Simulation summary

* calcite-type CdCO3, T = 600 K: r²SCAN upper cut-off frequency enclosing 50% of the integrated spectral thermal conductivity κ(ω) for 100 nm grains 72 cm-1, upper cut-off frequency enclosing 90% of the integrated spectral thermal conductivity κ(ω) for 100 nm grains 192 cm-1
* orthorhombic GdInO3, T = 300 K: r²SCAN upper cut-off frequency enclosing 50% of the integrated spectral thermal conductivity κ(ω) for 100 nm grains 89 cm-1, upper cut-off frequency enclosing 90% of the integrated spectral thermal conductivity κ(ω) for 100 nm grains 436 cm-1
* LaCrSbO6 (space group Cc), at 300 K: r2SCAN+U upper cut-off frequency enclosing 50% of the integrated spectral thermal conductivity κ(ω) for 100 nm grains 70 cm-1, upper cut-off frequency enclosing 90% of the integrated spectral thermal conductivity κ(ω) for 100 nm grains 262 cm-1
* SrCaAl2Si2N6 (space group No. 1), T = 300 K: r²SCAN upper cut-off frequency enclosing 50% of the integrated spectral thermal conductivity κ(ω) for 100 nm grains 113 cm-1, upper cut-off frequency enclosing 90% of the integrated spectral thermal conductivity κ(ω) for 100 nm grains 450 cm-1